DFT results

crystal  space group  functional  result
thulium vanadate  I4$_{1}$/amd, No. 141  the study of doping limits (r2SCAN, against HSE06's band edges)  n-type doping limit below the conduction-band bottom -0.86 eV; p-type doping limit above the valence-band top 1.09 eV
In8Ga3AlAs12  P1  the study of doping limits (r2SCAN, against HSE06's band edges)  n-type doping limit below the conduction-band bottom -0.93 eV; p-type doping limit above the valence-band top -0.47 eV
indium gallium aluminum arsenide (In$_{2}$Ga$_{3}$AlAs$_{6}$)  Pc, No. 7  the study of doping limits (r2SCAN+rVV10, against HSE06's band edges)  n-type doping limit below the conduction-band bottom -0.45 eV; p-type doping limit above the valence-band top -0.54 eV
BaSrCuH$_{4}$F  Ama2, No. 40  the study of doping limits (r2SCAN+rVV10, against HSE06's band edges)  n-type doping limit below the conduction-band bottom 1.11 eV
barium strontium indium oxide (BaSr$_{2}$In$_{6}$O$_{12}$)  P$\bar{6}$, No. 174  the study of doping limits (r2SCAN, against HSE06's band edges)  n-type doping limit below the conduction-band bottom 1.00 eV; p-type doping limit above the valence-band top 1.58 eV
lanthanum dysprosium oxide  Pnma, No. 62  the study of doping limits (r2SCAN, against HSE06's band edges)  n-type doping limit below the conduction-band bottom 1.02 eV
c-hafnium(IV) nitride  -  the study of doping limits (r2SCAN, against HSE06's band edges)  n-type doping limit below the conduction-band bottom 0.30 eV; p-type doping limit above the valence-band top 0.07 eV
Cs2NaBiO3  P213  the study of doping limits (r2SCAN, against HSE06's band edges)  n-type doping limit below the conduction-band bottom 0.31 eV
cesium vanadium selenide (Cs$_{3}$VSe$_{4}$)  Pnma, No. 62  the study of doping limits (r2SCAN+rVV10, against HSE06's band edges)  n-type doping limit below the conduction-band bottom -0.80 eV
thallium gallium titanium oxide (Tl$_{9}$GaTi$_{3}$O$_{12}$)  P2$_{1}$, No. 4  the study of doping limits (r2SCAN, against HSE06's band edges)  n-type doping limit below the conduction-band bottom 1.45 eV; p-type doping limit above the valence-band top 1.03 eV; lower doping limit 1.03 eV
lanthanum diarsenide  P2$_{1}$/c, No. 14  the study of doping limits (r2SCAN+rVV10, against HSE06's band edges)  n-type doping limit below the conduction-band bottom -0.67 eV
In$_{4}$Ga$_{2}$SbAs$_{5}$  Pmm2, No. 25  the study of doping limits (r2SCAN, against HSE06's band edges)  n-type doping limit below the conduction-band bottom -0.92 eV
indium gallium telluride (InGaTe$_{2}$)  Cm, No. 8  the study of doping limits (r2SCAN+rVV10, against HSE06's band edges)  n-type doping limit below the conduction-band bottom -0.04 eV; p-type doping limit above the valence-band top -0.12 eV
bismuth phosphide (BiP$_{9}$)  P2$_{1}$/m, No. 11  the study of doping limits (r2SCAN+rVV10, against HSE06's band edges)  n-type doping limit below the conduction-band bottom 0.12 eV
La$_{2}$Zn$_{2}$SbAsO$_{2}$  Pmma, No. 51  the study of doping limits (r2SCAN, against HSE06's band edges)  n-type doping limit below the conduction-band bottom 0.15 eV; p-type doping limit above the valence-band top -0.75 eV
calcium cyanamide  R$\bar{3}$m, No. 166  the study of doping limits (r2SCAN, against HSE06's band edges)  n-type doping limit below the conduction-band bottom 0.00 eV; p-type doping limit above the valence-band top 0.97 eV
strontium niobium oxide (SrNb$_{2}$O$_{4}$)  Pmm2, No. 25  the study of doping limits (r2SCAN, against HSE06's band edges)  n-type doping limit below the conduction-band bottom 0.41 eV; p-type doping limit above the valence-band top -1.47 eV
magnesium zinc oxide (Mg$_{3}$Zn$_{11}$O$_{14}$)  R3, No. 146  the study of doping limits (r2SCAN+rVV10, against HSE06's band edges)  n-type doping limit below the conduction-band bottom -0.01 eV; p-type doping limit above the valence-band top 0.63 eV
Zn2GeSiAs4  I-4  the study of doping limits (r2SCAN, against HSE06's band edges)  n-type doping limit below the conduction-band bottom 0.30 eV; p-type doping limit above the valence-band top -0.31 eV
Mg2C3  C2/m  the study of doping limits (r2SCAN, against HSE06's band edges)  n-type doping limit below the conduction-band bottom 0.11 eV; p-type doping limit above the valence-band top 0.32 eV; higher doping limit 0.32 eV
terbium copper telluride (Tb$_{7}$Cu$_{3}$Te$_{12}$)  P1, No. 1  the study of doping limits (r2SCAN+rVV10, against HSE06's band edges)  n-type doping limit below the conduction-band bottom 0.56 eV; p-type doping limit above the valence-band top 0.04 eV; lower doping limit 0.04 eV
double perovskite Ba$_{2}$CaMoO$_{6}$  -  the study of doping limits (r2SCAN, against HSE06's band edges)  n-type doping limit below the conduction-band bottom -0.85 eV
Bi2GeTe4  R-3m  the study of doping limits (r2SCAN+rVV10, against HSE06's band edges)  n-type doping limit below the conduction-band bottom 0.59 eV; p-type doping limit above the valence-band top 0.39 eV
β-Si3N4  P63/m  the study of doping limits (r2SCAN, against HSE06's band edges)  n-type doping limit below the conduction-band bottom 0.48 eV; p-type doping limit above the valence-band top -0.98 eV